According to DFT (r2SCAN), Hf2TiPd4P4 (Pm) has an atomic volume of 16 Å³/atom.